DFT results

* LaIn2BiTe4 (P2/m), +2.4% biaxial strain in the (001) plane: r²SCAN energy relative to the unstrained cell 5.769 meV/atom, mean in-plane stress, positive in tension 1.063 GPa
* L12 Pd$_{3}$Sn (Pm$\bar{3}$m), +0.75% biaxial strain in the (111) plane: SG4 energy relative to the unstrained cell 1.653 meV/atom, mean in-plane stress, positive in tension 2.249 GPa
* Ga$_{2}$AlBP$_{4}$ (P3m1), +1.5% biaxial strain in the (10-10) plane: r²SCAN energy relative to the unstrained cell 5.621 meV/atom, mean in-plane stress, positive in tension 3.233 GPa
* CdHg$_{2}$Zn$_{2}$Se$_{5}$ (R3m), +3.6% biaxial strain in the (0001) plane: PET-OMAD-S (machine-learned potential) energy relative to the unstrained cell 18.11 meV/atom, mean in-plane stress, positive in tension 3.023 GPa